{"compound": "bare amorphous Al2O3", "system": "reaction AlCl3* + CO(g) → AlCl3(CO)* at a top Al atom (originally bonded to 3 O), 1.11 nm² cell", "method": "RPBE//r²SCAN+rVV10", "remark": "not checked against measurements; a state may be metastable; one patch of a glass that a learned potential made", "ΔE of ligand uptake [eV]": 0.13}
{"compound": "α-AlF3(01-12) with one extra AlF3 formula unit", "system": "reaction AlBr2* + F* + HBr(g) → AlBr3* + HF(g) at the added Al atom (originally bonded to 5 F), 1.92 nm² slab cell", "method": "r²SCAN+rVV10", "remark": "not checked against measurements; a state may be metastable", "ΔE of ligand uptake [eV]": 0.53}
{"compound": "amorphous HfO2 with 6.7 F per nm²", "system": "reaction Hf(NH3)* + NH3(g) → Hf(NH3)2* at a top Hf atom (originally bonded to 5 F and 1 O), 1.19 nm² cell", "method": "rev-vdW-DF2//r²SCAN+rVV10", "remark": "not checked against measurements; a state may be metastable; one patch of a glass that a learned potential made; the surface is metastable, as it has a lower form", "ΔE of ligand uptake [eV]": -0.75}